Computed values

hybrid DFT (HSE06) run on Sc3C2Br (P63/mmc) finished: calculated band gap = 1.30 eV
hybrid DFT (HSE06) run on Sr4Ru4O11 (No. 6) finished: calculated band gap = 0.00 eV
hybrid DFT (HSE06) run on Sr3GaN3 (No. 62) finished: calculated band gap = 2.07 eV
hybrid DFT (HSE06) run on strontium pentafluoroaluminate (No. 15) finished: calculated band gap = 9.30 eV